DFT results

- Zr2PdAl, (110) film, about 11 Å thick: HSE06 work function 3.88 eV
- Ag7Pd2 (space group P-62m), In-on-Ag substitution (13-fold site), 1 in every 21 substituted: r2SCAN (remark: doubtful) substitution energy -0.71 eV
- Ca3Al2Si2 (space group Immm), (010) surface, 8.9 Å film: PBEsol surface energy 0.99 J/m²
- SnKH(010) surface (space group P2_1/m), 6.9 Å thin film: sX-LDA calculated smallest direct gap 1.799 eV
- Na2RbH3(010) surface (space group Immm), 9.5 Å thin film: HSE06 calculated smallest direct gap 4.130 eV
- Bi4Y4LaSb (space group Immm): MACE-MPA-0 (machine-learned potential) volume 32.6 Å³ per atom
- InAl2PAs2 (space group P3m1): rev-vdW-DF2 calculated widest gap near the Fermi level 0.908 eV, calculated gap between filled and empty levels 0.908 eV
- Cr2As(100) surface (space group P4/nmm), 5.2 Å thin film: PBEsol (remark: doubtful) work function 4.24 eV
- ordered NbPtSe1.5S0.5Te2, 2D sheet: r2SCAN mean distance to the nearest neighbour 2.548 Å, height between the outermost atoms 3.635 Å, lattice constant a 7.368 Å, lattice constant b 12.61 Å
- ordered Hf0.5Zr0.5TaTe4 (space group P-3m1), I-on-Te substitution (site 1 of 4), 1 in every 24 substituted: HISS density of states within about 0.4 eV of the Fermi level 0.362 states/eV per atom
- NpNi2Si2 (space group I4/mmm), Al substituting for Si, 1 in 16: SevenNet-0 (machine-learned potential) substitution energy 0.43 eV
- HfTa2NbN4 (space group P3m1), (11-20) surface, 7.5 Å film: mBEEF density of states within about 0.2 eV of the Fermi level 0.556 states/eV per atom
- Co3Pt3Ni2 (space group Immm), (100) surface, 3.6 Å film: PBEsol net magnetic moment 1.07 μB per atom
- Zr2TaRh (space group P4/mmm), neutral Zr-on-Ta antisite, 32-atom cell: r2SCAN mean outward shift of the defect site's first shell of neighbours 0.021 Å, largest shift of a host atom 0.051 Å
- Al3CuTi2(10-10) surface (space group P6_3/mmc), 13.3 Å thin film: LDA net magnetic moment 0.00 μB per atom
- ordered In0.2Ga0.4Al0.4Sb(010) surface (space group Cm), 4.4 Å thin film: PBEsol ionization potential 4.96 eV